When monoclinic Ge1 O8 Si2 Sn1 (C2) is calculated with DFT-PBEsol, the ε∞ (isotropic average) is 2.714 and the long-wavelength refractive index n∞ averaged over polarisation directions is 1.647. When rhombohedral Al1 Ga1 O6 Sc2 (R3) is calculated with DFT-PBEsol, the ε∞ (isotropic average) is 4.414, the long-wavelength refractive index n∞ averaged over polarisation directions is 2.101 and the birefringence (ne − no) is -0.060. We ran PBEsol+U on cubic Al2 Mg1 Se4 (Fd-3m) and found that its ε∞ (isotropic average) is 6.947, its long-wavelength refractive index n∞ averaged over polarisation directions is 2.636 and its birefringence (ne − no) is 0.000. We ran DFT (LDA) on rhombohedral In1 O6 Sc2 Y1 (R3) and found that its ε∞ (isotropic average) is 4.671, its long-wavelength refractive index n∞ averaged over polarisation directions is 2.161 and its birefringence (ne − no) is -0.083. When Mg2TeSe (P-4m2) is calculated with DFT-PBE, the ε∞ (isotropic average) is 5.145 and the long-wavelength refractive index n∞ averaged over polarisation directions is 2.268. We ran DFT-PBEsol on orthorhombic Al2 Ga4 N3 P3 (C222) (remark: doubtful) and found that its ε∞ (isotropic average) is 9.002 and its long-wavelength refractive index n∞ averaged over polarisation directions is 3.000. When monoclinic barium tellurite (P2_1/m) is calculated with DFT-PBEsol, the ε∞ (isotropic average) is 4.179 and the long-wavelength refractive index n∞ averaged over polarisation directions is 2.044. When trigonal Al6 As1 P5 (P31m) is calculated with RPBE, the ε∞ (isotropic average) is 8.235.